First-principles data

Calculations on Lu2SeS2 (Pbcn) with HSE06 yield a calculated band-gap energy of 2.70 eV.

Calculations on lithium thallium fluoride (Li3TlF6) (P21/c) with HSE06 yield a calculated band-gap energy of 5.42 eV.

With GW (G0W0 from r2SCAN), we obtain for H3P7O9 (P1) (start: r²SCAN) a calculated band-gap energy of 6.72 eV.

Calculations on Na4Sn3GeP4 (P3m1) with r2SCAN+rVV10 yield a calculated band-gap energy of 0.76 eV.